Computed values

crystal; system; method; quadrupole coupling eQVzz/h of ⁷⁵As [MHz]; field-gradient asymmetry η; net spin on the atom (in its Voronoi cell) [electrons]; net d spin on the atom (in its PAW sphere) [electrons]
zinc-blende gallium(III) arsenide; interstitial W atom (W_i), charge +2, spin 1, about C3v symmetry, nucleus: As with 4 Ga at 2.46 to 2.55 Å and 1 W at 2.85 Å, 2.85 Å from the atom with the most spin, mean of 3 alike; DFT-HSE06; 61.9; 0.07; 0.021; 0.002